Calculated properties

DFT (PBEsol) predicts that Sc4Bi3SbSe4 (I4mm, No. 107) has a density of states within about 0.4 eV of the Fermi energy of 0.460 states/eV per atom, a GH of 34.64 GPa, an E_Hill of 86.14 GPa, a highest Γ-point phonon frequency of the simulation cell of 243.0 1/cm, a mixing energy relative to ScSbSe and ScBiSe in the P4/nmm structure of 1.999 meV atom⁻¹ and a Hill-averaged Poisson ratio of 0.243. HISS predicts that Y6Mg2AlIn3 (I4mm, No. 107) has a density of states within about 0.4 eV of the Fermi energy of 0.452 states/eV per atom.